Calculated properties

SnGe5Se5Te (P3m1, #156) by OFR2 → hole mass (harmonic mean over directions) 0.468 m_e
LaSnSbO6 (P312, #149) by r²SCAN (remark: doubtful) → hole mass (harmonic mean over directions) 2.991 m_e
Li2CoSnS4 (I-42m) by HSE06 → hole mass (harmonic mean over directions) 1.273 m_e, largest spin moment on one atom 2.602 μB
Bi4As2Se3O (Cm, #8) by r²SCAN → hole mass (harmonic mean over directions) 0.284 m_e
Cs4Pt2S2TeSe (Cm, #8) by rMGGAC (remark: doubtful) → hole mass (harmonic mean over directions) 1.284 m_e
Cs2Rb2AuI3 (Cmmm) by PBEsol (remark: doubtful) → hole mass (harmonic mean over directions) 1.770 m_e
barium tin sulfide BaSnS2 (Pm, #6) by PBEsol+D3 → hole mass (harmonic mean over directions) 0.299 m_e
Li3Au3H4F2 (Cm, #8) by PBEsol (remark: doubtful) → hole mass (harmonic mean over directions) 0.164 m_e
Hg2At3Br (Cm, #8) by rVV10 → hole mass (harmonic mean over directions) 1.019 m_e, shear modulus (Hill average) 5.05 GPa, Young's modulus (Hill average) 13.52 GPa, highest zone-centre vibration of the computed cell 179.3 cm⁻¹, energy of mixing from HgAt2 and HgBr2 in the Cmc21 structure 3.463 meV/atom, Poisson's ratio (Hill average) 0.339
HfTi2GeC4 (P3m1) by r²SCAN (remark: doubtful) → hole mass (harmonic mean over directions) 1.619 m_e
magnesium lead mercury telluride MgPb2HgTe4 (Pm, #6) by TASK → hole mass (harmonic mean over directions) 0.301 m_e
Li6SbAs (P4/mmm, #123), 1 + 1 superlattice by PBEsol → hole mass (harmonic mean over directions) 0.301 m_e, shear modulus (Hill average) 31.16 GPa, Young's modulus (Hill average) 73.05 GPa, Poisson's ratio (Hill average) 0.172, longitudinal speed of sound in a polycrystal 4.978 km/s, transverse speed of sound in a polycrystal 3.132 km/s
Ca5Sb2OTe (P4/mmm, #123) by LDA → hole mass (harmonic mean over directions) 0.185 m_e
CuAgZnTiS4 (I-4, #82) by rSCAN → hole mass (harmonic mean over directions) 1.893 m_e
gadolinium molybdenum oxide Gd3MoO6 (R-3, #148) by PBEsol (remark: doubtful) → hole mass (harmonic mean over directions) 4.500 m_e, largest spin moment on one atom 6.728 μB
potassium iridium selenide KIrSe2 (R-3m, #166) by HLE17 → hole mass (harmonic mean over directions) 1.078 m_e
SrPb4S5 (Immm) by r²SCAN → hole mass (harmonic mean over directions) 0.232 m_e, highest zone-centre vibration of the computed cell 238.9 cm⁻¹
SnPb5SiO8 (Imm2, #44) by r²SCAN (remark: doubtful: two programs disagree under PBEsol) → hole mass (harmonic mean over directions) 1.726 m_e
CdMg3S3Se (Pmm2, #25) by r²SCAN → hole mass (harmonic mean over directions) 0.641 m_e
mercury zinc sulfide HgZnS2 (I-42d, #122) by PBEsol → hole mass (harmonic mean over directions) 0.210 m_e, shear modulus (Hill average) 24.06 GPa, Young's modulus (Hill average) 64.70 GPa, elastic constant C11 89.10 GPa, elastic constant C12 60.67 GPa, elastic constant C13 59.55 GPa
cadmium mercury zinc selenide CdHgZn2Se4 (P3m1, #156) by r²SCAN → hole mass (harmonic mean over directions) 0.211 m_e
lithium zinc nitride Li4ZnN2 (R-3m, #166) by PBEsol → hole mass (harmonic mean over directions) 1.185 m_e, shear modulus (Hill average) 46.47 GPa, Young's modulus (Hill average) 113.8 GPa, elastic constant C11 126.3 GPa, elastic constant C12 24.91 GPa
rubidium indium lanthanum sulfide Rb2InLaS4 (P2/m, #10) by LDA → hole mass (harmonic mean over directions) 0.591 m_e
SnPb4S2Se3 (Imm2) by HSE06 (remark: doubtful) → hole mass (harmonic mean over directions) 0.118 m_e